PtGe2 in P-1, neutral platinum antisite on the germanium site (site 1 of 2), 36-atom simulation cell by DFT-r2SCAN → average displacement of first-nearest-neighbor atoms away from the defect site 0.003 angstrom, maximum atomic displacement in the host lattice 0.417 angstrom
ScAuGa in P63/mmc, neutral Ga vacancy, 36-atom cell by DFT-r2SCAN → average displacement of first-nearest-neighbor atoms away from the defect site -0.062 angstrom, maximum atomic displacement in the host lattice 0.261 angstrom